HfSiO4 (I4_1/amd, No. 141), Ti–vacancy complex (Ti_{Hf}–Va_{O}), charge +2, atom: Hf with 7 O at 2.06 to 2.35 Å, 2.4 Å from the defect by HSE06 ΔSCF on r2SCAN geometries (remark: such values missed their lab check, which had only other elements; the frozen core may make Hf's shifts 10 to 20% too large) => core-level Hf 4f binding-energy shift (relative to the perfect crystal) 0.77 eV